Simulation summary

crystal; system; functional; remark; result
the reaction MoOCl4* → MoOCl3* + Cl* on Mo(110) precovered with 14.3 Al per nm²; 1.12 nm² cell; harmonic transition-state theory on r2SCAN+rVV10//rev-vdW-DF2; "the same calculation in rev-vdW-DF2 missed its lab check on clean surfaces' barriers; may be too fast, as any rise to the separated fragments isn't counted"; log10 of the reactive sticking coefficient at 300 °C 0.0
HCOOH(ad) → CHOH(ad) + O(ad) on EtCp/Ir(211) (EtCp precoverage 1.6 × 10¹⁴ cm⁻²); A = 1.82 nm²; harmonic transition-state theory on optB88-vdW//rev-vdW-DF2; "the same calculation in rev-vdW-DF2 missed its lab check on clean surfaces' barriers; any barrier to entering the layer is left out"; log10 of the reactive sticking coefficient at 300 °C, neglecting site blocking by the layer -0.4
reaction Ru(EtCp)2* → Ru(cyclo[C(CHCH3)CHCHCHCH])(EtCp)* + H* on Ru(0001) precovered with 7.5 CO per nm²; A = 1.59 nm²; harmonic transition-state theory on r2SCAN+rVV10//rev-vdW-DF2; "the same calculation in rev-vdW-DF2 missed its lab check on clean surfaces' barriers; any barrier to entering the layer is left out; may be too fast, as any rise to the separated fragments isn't counted"; log10 of the reactive sticking coefficient at 300 °C, neglecting site blocking by the layer 0.0
CH₃CH₂OH* → CH₂CH₂OH* + H* on Rh(111) already carrying 3.0 × 10¹⁴ PF₃/cm²; A = 1.01 nm²; harmonic transition-state theory on RPBE//rev-vdW-DF2; any barrier to entering the layer is left out; log10 of the reactive sticking coefficient at 300 °C, neglecting site blocking by the layer -13.1
the reaction SiHCl3* → SiHCl2* + Cl* on Si-terminated tetragonal MoSi2(112) precovered with 8.1 CO per nm²; 1.24 nm² cell; harmonic transition-state theory on RPBE//rev-vdW-DF2; "the layer has a lower arrangement that the search missed; the barrier may be too high, as the path starts above the reactants' lowest state; the surface itself rearranges; counts from the reactant's rearranged layer; the top may be too high, as its layer is in a higher form than the reactant's; may include a further rebuilding of the surface; a lower path, on which other bonds change too, may exist; may be too fast, as any rise to the separated fragments isn't counted"; log10 of the reactive sticking coefficient at 300 °C, neglecting site blocking by the layer -17.4
TaBr₅(ads) → TaBr₄(ads) + Br(ads) on Al₃Ta(110) (Al termination, Al precoverage 17.2 nm⁻²); A = 1.4 nm²; harmonic transition-state theory on RPBE//rev-vdW-DF2; "the saddle has no imaginary mode on a rigid slab; may be too fast, as any rise to the separated fragments isn't counted"; log10 of the reactive sticking coefficient at 300 °C -9.0
WOCl₄* → WCl₄* + O* over Si-terminated tetragonal WSi₂(112) in the presence of 4.8 CH₃ per nm²; A = 1.24 nm²; harmonic transition-state theory on rev-vdW-DF2; "this method missed its lab check on clean surfaces' barriers; may be too fast, as any rise to the separated fragments isn't counted"; log10 of the reactive sticking coefficient at 300 °C, neglecting site blocking by the layer -10.9
reaction Ti(N(CH3)2)2Cl2* → Ti(N(CH3)2)Cl2* + N(CH3)2* on Si-terminated C54-TiSi2(111) precovered with 5.1 I per nm²; A = 1.36 nm²; harmonic transition-state theory on r2SCAN+rVV10//rev-vdW-DF2; "the same calculation in rev-vdW-DF2 missed its lab check on clean surfaces' barriers; the surface itself rearranges; any barrier to entering the layer is left out; only an estimate, as no saddle converged; may be too fast, as any rise to the separated fragments isn't counted"; log10 of the reactive sticking coefficient at 300 °C, neglecting site blocking by the layer -9.1